Simulation summary

When SnAl$_{2}$C$_{2}$ [#164] is calculated with DFT-r2SCAN, the D$_{calc}$ is 4.720 g/cc, the ⟨d$_{NN}$⟩ is 2.187 Å, the a-axis lattice constant is 3.425 Å, the c lattice constant is 6.812 Å and the average of the 12 shortest interatomic distances from the Sn site is 3.044 Å.